Calculated properties

CoNiPt in I4mm | r2SCAN meta-GGA | plasma frequency 6.66 eV | RMS Fermi velocity 5.35 ×10⁵ m/s | product of electrical resistivity ρ and carrier mean free path λ 7.19 ×10⁻¹⁶ Ω m² | minimum plasma frequency 5.63 eV | maximum Drude plasma frequency 7.12 eV | ρλ product along the best axis 5.89 ×10⁻¹⁶ Ω m²
tetragonal Sn$_{7}$Mn$_{4}$Tm$_{4}$ in I4/mmm, no. 139 | r2SCAN meta-GGA | plasma frequency 1.43 eV | RMS Fermi velocity 2.45 ×10⁵ m/s | product of electrical resistivity ρ and carrier mean free path λ 65.4 ×10⁻¹⁶ Ω m² | minimum plasma frequency 1.29 eV | maximum Drude plasma frequency 1.66 eV | ρλ product along the best axis 54.0 ×10⁻¹⁶ Ω m²
tetragonal IrMnCaP$_{2}$ in I-4m2, no. 119 | r2SCAN meta-GGA | plasma frequency 2.38 eV | RMS Fermi velocity 3.41 ×10⁵ m/s | product of electrical resistivity ρ and carrier mean free path λ 32.8 ×10⁻¹⁶ Ω m² | minimum plasma frequency 2.09 eV | maximum Drude plasma frequency 2.51 eV | ρλ product along the best axis 31.4 ×10⁻¹⁶ Ω m²
VRhGa in P63/mmc | r2SCAN meta-GGA | plasma frequency 3.44 eV | RMS Fermi velocity 3.30 ×10⁵ m/s | product of electrical resistivity ρ and carrier mean free path λ 14.6 ×10⁻¹⁶ Ω m² | minimum plasma frequency 1.75 eV | maximum Drude plasma frequency 4.02 eV | ρλ product along the best axis 11.0 ×10⁻¹⁶ Ω m²